DFT results

crystal, symmetry, method, calculated E_gap [eV]
Sc8As3PSe4, R-3m, HSE06, 0.00